First-principles data

Formula  Symmetry  Method  Remark  Energy of mixing from SrSnO3 and BaSnO3 in the I4/mcm structure [meV/atom]
barium strontium tin oxide BaSr₃Sn₄O₁₂  P-42m  r2SCAN  doubtful: it includes the strain energy of another functional's geometry  8.261